compound; space group; system; theory; total energy minus that of the P4/nmm configuration in which 17% of pairs are unlike [meV per atom]
CoIr; P4/nmm, tetragonal; P4/nmm order with 50% unlike pairs; PET-OMat-S (machine-learned potential); -4.944